First-principles data

When orthorhombic ZrHgCu₂Se₂Te₂ (Fmm2) (-1% equibiaxial strain in (100)) is calculated with r2SCAN, the lowest optical phonon at the zone centre (negative if imaginary) is 24.76 cm⁻¹.